Formula	Space group	Case	Functional	Unit cell dimension a [Å]	c lattice constant [Å]	Average distance from the dopant site to its 12 nearest neighbors [Å]	Change in average atomic volume [%]
Ti2In5	P4/mbm	substitutional Sn impurity at the Ti site (Sn(Ti)), 1 out of 8	r2SCAN	10.15	2.993	3.128	2.463